Computed values

Q: What does r2SCAN+rVV10//rev-vdW-DF2 give for the reaction MoCp2Cl2* → MoCpCl2* + (Cp)* on Mo(110) precovered with 5.7 CH3 per nm² (surface cell area 1.75 nm²) (remark: the same calculation in rev-vdW-DF2 missed its lab check on clean surfaces' barriers; an adsorbed state may be short-lived; no saddle, and the path may rise further)?
A: The proposed-path barrier height above the adsorbed initial state is 0.56 eV.

Task: estimate the RPBE//rev-vdW-DF2 result for the reaction SiH3N(CH3)2* → N(CH3)2* + SiH3* on Ru/Si-terminated CsCl-type RuSi(110) precovered with 6.2 CO per nm² (0.97 nm² cell) (remark: the surface itself rearranges; an adsorbed state may be short-lived; no saddle was found on the path; the reactant is unbound in this method, so this means little).
Answer: proposed-path barrier height above the adsorbed initial state 0.69 eV